Formula & Symmetry & System & Functional & Remark & Equilibrium activation energy of diffusion by Ti vacancies, from its most stable site (Ru-rich) [eV] & Equilibrium activation energy of diffusion by Ti vacancies, from its most stable site (Ti-rich) [eV] \\
\hline
RuTi & Pm-3m & dissolved Pd, rich limits set by the pure elements or spontaneous vacancies, ignoring other compounds & optB86b-vdW on r²SCAN geometries & the same calculation in r2SCAN missed its lab check; may not be converged with the cell's size; this route is in doubt & 4.88 & 9.17 \\